{"formula": "La2PtAl3", "sg": "R-3m", "case": "In substituting for Al, 1 in 12", "xc": "rev-vdW-DF2", "density of states within about 0.4 eV of the Fermi energy [states/eV per atom]": 0.612}
{"formula": "FeCo4Ga3", "sg": "R-3m", "case": "neutral Fe vacancy, 32-atom cell", "xc": "PBEsol", "density of states within about 0.4 eV of the Fermi energy [states/eV per atom]": 0.636, "spin polarisation in the vicinity of the Fermi level [%]": -5.18, "total magnetic moment per cell [Bohr magnetons]": 14.47, "largest on-site spin moment [Bohr magnetons]": 2.802}
{"formula": "NbMo3Se7Te", "sg": "P1", "case": "W-for-Mo substitution (WMo) (next to 5 Se and 1 Te), 1 out of 6", "xc": "rVV10", "density of states within about 0.4 eV of the Fermi energy [states/eV per atom]": 0.415}
{"formula": "W2TiMoSe8", "sg": "Cm", "xc": "r2SCAN+D3(BJ)-ATM", "density of states within about 0.4 eV of the Fermi energy [states/eV per atom]": 0.288}
{"formula": "Hf4AlC2Sb", "sg": "P-6m2", "xc": "SOGGA", "density of states within about 0.4 eV of the Fermi energy [states/eV per atom]": 0.362}
{"formula": "Ni3Sn", "sg": "P63/mmc", "xc": "r2SCAN+SOC", "density of states within about 0.4 eV of the Fermi energy [states/eV per atom]": 0.802}
{"formula": "Ti2Zn5Sn", "sg": "Pbam", "case": "Ag-for-Zn substitution (AgZn) (site 3 of 3), 1 out of 20", "xc": "r2SCAN+SOC", "density of states within about 0.4 eV of the Fermi energy [states/eV per atom]": 0.438}
{"formula": "MoSi2-type Au2Al", "sg": "I4/mmm", "case": "Sn-for-Al substitution (SnAl), 1 out of 16", "xc": "HSE03", "density of states within about 0.4 eV of the Fermi energy [states/eV per atom]": 0.203}